diamond(111), with one H on each top C atom, after replacing 13.7 H per nm² by Cl, surface unit cell of 0.88 nm²
functional: r²SCAN+rVV10
remark: this coverage is unstable against its neighbours, or a lower structure was missed; this method missed its lab check on level shifts
shift of the vacuum level from the unmodified surface, relative to the potential deep in the slab: 3.41 eV

amorphous SiO2 with 4.1 OH per nm², reaction O-H* + O-Pd(acac)* → (O)2Pd* + Hacac (later ligand exchange; following O-H* + Pd(acac)2 → O-Pd(acac)* + Hacac; the grafted Pd is bonded to one O and one OH of the surface), 1.45 nm² cell
functional: r²SCAN+rVV10
remark: one patch of a glass that a learned potential made
zero-point correction to the activation barrier (from the start of the path): -0.09 eV

polar Pca2₁ phase of Hf$_{0.25}$Zr$_{0.75}$O$_2$ with 6.25 cat.% Al and compensating vacancies on 1.56% of O sites, cell and ions relaxed to zero stress, single Zr$_{23}$Hf$_7$Al$_2$O$_{63}$ SQS cell
functional: r²SCAN+rVV10
ECN(Al): 4.9
mean bond length around Al: 1.894 Å
ECN(Zr): 6.5
mean bond length around Zr: 2.137 Å
ECN(Hf): 6.6
mean bond length around Hf: 2.124 Å

monolayer GaSe-type InTe on a polar monolayer of α-In2Se3-type Ga2Se3, √3×√3 on 2×2 cells, rotated by 30°, the polar layer strained to fit, the polar layer's dipole towards GaSe-type InTe, which lies on its fourfold side
functional: r²SCAN+rVV10
remark: not checked against measurements
valence band maximum relative to the vacuum above (at 0.54 of the way from Γ to M in the supercell's folded zone): -4.962 eV
layer 1 character of the valence-band maximum (bottom layer = 1): 100 %
layer 2 character of the valence-band maximum (bottom layer = 1): 0.00 %
E$_{CBM}$ − E$_{vac}$ (top-side vacuum, Γ of the supercell BZ): -3.763 eV
layer-projected weight of the conduction band minimum (CBM) on layer 1 from the bottom: 22 %
layer-projected weight of the conduction band minimum (CBM) on layer 2 from the bottom: 78 %

tetragonal Sn (tin) (I4$_1$/amd, tetragonal), β-Sn structure, shear on the (110) plane in the [001] direction, all other stress components relaxed
functional: DFT-PBEsol
remark: not checked against measurements; in r2SCAN an instability sets in before the peak
shear strain (engineering) at peak stress: 11.3 %

wurtzite GaN (P63mc), F on N's site next to Fe on Ga's site, charge +1, spin 2, about Cs symmetry, nucleus: Ga with 4 N at 1.94 to 1.96 Å, 2.88 Å from the atom with the most spin, mean of 2 alike
functional: PBEsol on HSE06 geometries
remark: the isotropic part lacks core polarization
A$_{iso}$(⁶⁹Ga): 10.5 MHz
dipolar hyperfine coupling T(⁶⁹Ga) (A∥ = A$_{iso}$ + 2T): 1.18 MHz

first transition state in the aqueous cleavage of the Si-N bond of SiF3-N(SiH3)2 (a cluster model of silicon nitride) by H2O2 (keeping its O-O bond), 3 further explicit waters, etchant at 1 mol/L, associative path; at this point: Si-O forms
functional: B3LYP-D4/C-PCM
r(Si–N_leaving): 1.690 Å
magnitude of the unstable-mode frequency: 119 cm-1
Si···O distance for the bond being formed: 2.332 Å
angle between the forming bond and the leaving-group bond: 87 deg

cubic Y2O3 (Ia-3), Fe on Y's site, charge +1, spin 2, on the Y site with 6 O at a mean 2.28 Å, about Ci symmetry, nucleus: Y with 6 O at 2.22 to 2.39 Å, 3.43 Å from the atom with the most spin, mean of 2 alike
functional: DFT-HSE06
site spin magnetisation (Voronoi-cell integration): 0.004 electrons
PAW-sphere s spin population of the atom: 0.001 electrons
p-orbital spin population in the atom's PAW sphere: 0.003 electrons
d-orbital spin population in the atom's PAW sphere: 0.002 electrons
f-orbital spin population in the atom's PAW sphere: 0.001 electrons